Simulation summary

With r²SCAN, we obtain for Sr3SbBr3 (space group Pm-3m, #221) a theoretical density of 3.90 g cm⁻³, a ΔE vs. competing phases of -6 meV per atom and a cohesive energy of 3.74 eV atom⁻¹.

With r²SCAN, we obtain for a (011) slab of ZrVMo (space group Imma, #74) a work function φ of 2.99 eV.